Simulation summary

PBE0-D3(BJ)//ωB97X-D3(BJ) predicts that e + InH(OH2) → H + In(OH2)+ + 2e (dissociative ionization, gas phase) (remark: not checked against measurements) has a thermochemical threshold Eth(0 K) of 7.58 eV.
ωB97M-V//PBE0-D3(BJ) predicts that the gas-phase reaction Y(dmap)3 + H2O → Y(OH)(dmap)2 + Hdmap (dmap: 1-dimethylamino-2-propoxo) (remark: not checked against measurements) has an enthalpy change of the reaction at 298 K of 47.1 kJ mol⁻¹, a Gibbs free energy of reaction at 298 K and 1 bar of 27 kJ mol⁻¹, a Gibbs free energy of reaction at 500 K and 1 bar of 13 kJ mol⁻¹ and a Gibbs free energy of reaction at 700 K and 1 bar of -2 kJ mol⁻¹.
DFT-r2SCAN gives fcc Ir Σ9 (221)[1-10] symmetrical tilt grain boundary with P impurity (preferred segregation site, areal solute density 1/0.89 nm⁻²) a solute-to-nearest-Ir distance for the P solute of 2.20 Å, a Bader charge on the P solute atom of 0.34 e and a Voronoi cell volume of the P solute of 11.7 Å³.
DD-RSH-CAM predicts that a nitrogen-on-oxygen substitution (NO) in bromellite (BeO) (remark: the carriers may be the host's own; a charge may not be stable; a further charge may be stable; this method missed its lab check) has a q_max (stable charge states) of 5 e.
DFT-PBEsol predicts that substitutional Ni on Al sites at the Σ3 (112)[1-10] STGB in CsCl-structured NiAl (number of solute atoms per unit GB area = 1.24 nm⁻²) (remark: not checked against measurements) has a segregation energy from the same sort of site in bulk NiAl (negative if bound) at the most stable site of -0.43 eV.
PBEsol ΔSCF on r2SCAN+rVV10 geometries gives an Al atom (bonded to 3 Cl, and to O of the surface) of intact adsorbed AlCl3 on (111) surface of TiN with a full oxygen overlayer where the next nitrogen layer would lie and hydrogen on every third oxygen atom (surface concentration Γ = 1.08 nm⁻²) (remark: not checked against measurements; an idealized termination) an Al 2p3/2 binding energy shift relative to Al bonded to 3 Cl in gas-phase AlCl3, with the work function of the adsorbate-free surface added of -3.81 eV.
optB88-vdW//rev-vdW-DF2 gives the reaction CH3N* → CH2N* + H* on Si-terminated NbSi2(10-12) (remark: not checked against measurements; the surface itself rearranges) a reaction energy E_rxn, non-interacting separate adsorbates of 0.26 eV.
CCSD(T)//ωB97X-D3(BJ) predicts that the dissociative attachment process e + Ge(O)H → H + GeO⁻ in the gas phase (remark: not checked against measurements) has a thermochemical threshold Eth(0 K) of 0.38 eV.